| compound | system | theory | reacting Hf-O distance at the transition state [Å] | reacting Hf-C distance at the transition state [Å] | reacting C-Ru distance at the transition state [Å] |
|---|---|---|---|---|---|
| bare ruthenium(0001) | reaction [C4H7O]* + HfCp2Me2 → Me* + [C4H7O]Hf(C5H5)2Me* (HfCp2Me2 = bis(cyclopentadienyl)dimethylhafnium) at a full inhibitor layer of butanal (bound by butanal → C4H7O* + ½ H2; 3.8 per nm²), 1.57 nm² surface unit cell | r2SCAN+rVV10 | 2.48 | 2.77 | 3.39 |